Within r2SCAN meta-GGA, the (112̄0) surface plane of SrIn₂N₂ in P6₃/mmc (3.5 Å thin film) is found to have a mean nearest-neighbour distance of 2.146 Å, a vertical distance between the film's topmost and bottommost nuclei of 2.124 Å and a minimum distance between any two atoms of 2.061 Å.

Within r2SCAN meta-GGA, the (110) surface plane of Zr₄MnRh₃ in P4/mmm (6.8 Å thin film) is found to have a mean nearest-neighbour distance of 2.737 Å, a vertical distance between the film's topmost and bottommost nuclei of 4.815 Å and a minimum distance between any two atoms of 2.636 Å.

Within r2SCAN meta-GGA, the (100) surface of beta-PtO2 in Pnnm (11.2 Å film) is found to have a mean nearest-neighbour distance of 1.991 Å, a vertical distance between the film's topmost and bottommost nuclei of 10.87 Å and a minimum distance between any two atoms of 1.970 Å.

Within DFT (PBEsol), a (0001)-oriented film of Ag₃Cu (≈9 Å thick, Ag → Mg substitution at the outermost Ag sites) is found to have a mean nearest-neighbour distance of 2.742 Å, a thickness d from the bottommost to the topmost atom of 7.081 Å and a distance from a substituted site to the nearest host atom in the film of 2.803 Å.

The (001) surface plane of NaCrF₆ in Fm3̄m (12.2 Å thin film) was studied in r2SCAN meta-GGA, where its mean nearest-neighbour distance equals 1.819 Å, its vertical distance between the film's topmost and bottommost nuclei equals 11.67 Å and its minimum distance between any two atoms equals 1.713 Å.

The (101) surface plane of CrNi₅ in P4/mmm (9.5 Å thin film) was studied in r2SCAN meta-GGA (remark: doubtful), where its mean nearest-neighbour distance equals 2.408 Å, its vertical distance between the film's topmost and bottommost nuclei equals 8.602 Å and its minimum distance between any two atoms equals 2.362 Å.

Within r2SCAN meta-GGA, the (110) surface plane of Cu₂O₃ in Fdd2 (7.5 Å thin film) is found to have a mean nearest-neighbour distance of 1.738 Å, a vertical distance between the film's topmost and bottommost nuclei of 6.490 Å and a minimum distance between any two atoms of 1.356 Å.

Within DFT (PBEsol), the (010) surface plane of ErSeO₃Cl in Pnma (3.5 Å thin film) is found to have a mean nearest-neighbour distance of 1.959 Å, a vertical distance between the film's topmost and bottommost nuclei of 2.545 Å and a minimum distance between any two atoms of 1.712 Å.

The (100) surface plane of RuRh₂Pt in I4/mmm (3.8 Å thin film) was studied in r2SCAN meta-GGA, where its mean nearest-neighbour distance equals 2.549 Å, its vertical distance between the film's topmost and bottommost nuclei equals 2.323 Å and its minimum distance between any two atoms equals 2.545 Å.

Within r2SCAN meta-GGA, the (112̄0) surface plane of Ba₄IrCuZn₂ in P6̄m2 (4.4 Å thin film) is found to have a mean nearest-neighbour distance of 2.773 Å, a vertical distance between the film's topmost and bottommost nuclei of 3.096 Å and a minimum distance between any two atoms of 2.427 Å.

Within r²SCAN+D3(BJ), an ultrathin sheet of SnO₂ in P3̄m1 (1-layer-thick film) is found to have a mean nearest-neighbour distance of 2.095 Å, a thickness d from the bottommost to the topmost atom of 1.992 Å and a unit-cell parameter a of 3.192 Å.

Within r2SCAN meta-GGA, the (010) surface of Sr3In4Ga2 in C2/m (4.9 Å film) is found to have a mean nearest-neighbour distance of 2.967 Å, a vertical distance between the film's topmost and bottommost nuclei of 2.811 Å and a minimum distance between any two atoms of 2.751 Å.